TiZrN2 [R-3m], neutral N vacancy, 28-atom cell, from the pure elements by PW91 (remark: doubtful: it includes the strain energy of another functional's geometry) -> E_form 3.34 eV
Hf3Ti2N5 [R-3m], neutral N vacancy (site 1 of 3), 40-atom cell, from the pure elements by r2SCAN+SOC (remark: doubtful: it includes the strain energy of another functional's geometry) -> E_form 3.30 eV
2H-WTe2 [P63/mmc], neutral Te vacancy, under +2.4% of biaxial strain in the (0001) plane, 24-atom cell, W-rich by rev-vdW-DF2 -> E_form 3.22 eV
GeSi2N4 [I-42d], neutral Li interstitial (Li_i), 28-atom cell, from the pure elements by PBE -> E_form 3.29 eV
W2S3Se [P3m1], neutral S vacancy (site 3 of 3), 24-atom cell, from the pure elements by PBE+D3(BJ) -> E_form 3.62 eV
cubic tin monophosphide, neutral O interstitial (O_i), 32-atom cell, from the pure elements by LAK (remark: doubtful: it includes the strain energy of another functional's geometry) -> E_form -1.18 eV
manganese zinc telluride Mn2ZnTe3 [P-3m1], neutral Zn-on-Te antisite defect (Zn_Te) (next to 6 Mn), 24-atom cell, from the pure elements by SevenNet-l3i5 (machine-learned potential) -> E_form 1.70 eV
zincblende Si0.5Sn0.5, neutral Si-on-Sn antisite defect (Si_Sn), 32-atom cell, Sn-rich by r2SCAN -> E_form -0.28 eV
PdNiGeSi [P21/m], neutral Ge vacancy, 32-atom cell, from the pure elements by PBEsol -> E_form 1.69 eV
tantalum niobium carbide Ta2NbC3 [P-3m1], neutral C monovacancy (V_C) (next to 6 Ta), 24-atom cell, from the pure elements by r2SCAN+SOC (remark: doubtful: it includes the strain energy of another functional's geometry) -> E_form 0.83 eV
A15 niobium-tin [Pm-3n], neutral N interstitial (N_i), 32-atom cell, Sn-rich by r2SCAN (remark: doubtful: it includes the strain energy of another functional's geometry) -> E_form -0.80 eV
ordered NbMoGe1.5Si2.5 [Amm2], neutral Si monovacancy (V_Si) (next to 1 Ge, 3 Mo, 2 Nb and 4 Si), 36-atom cell, from the pure elements by PET-MAD-S 1.6 (machine-learned potential) -> E_form 2.43 eV